First-principles data

A Ta atom (bonded to 5 N at 1.97 to 2.53 Å; 2.0 Å from the defect's centre; in the electrode's outer plane) at an O vacancy (2.0 Å into the monoclinic HfO2(001) from the electrode's outer plane) in a stack of TaN(001)/m-HfO₂(001)/TaN(001) MIM structure was studied in LAK ΔSCF on r²SCAN geometries (remark: atoms' shifts narrowly missed their lab check; one small model of the interface; the stack has a lower, rebuilt form; atoms move off their sites), where its Ta 4f core-level shift relative to the free TaF₅ molecule (solid BE from EF, molecular BE from E_vac) equals -11.51 eV and its Ta 4f core-level shift relative to the mean binding energy inside the defect-free electrode equals 0.35 eV.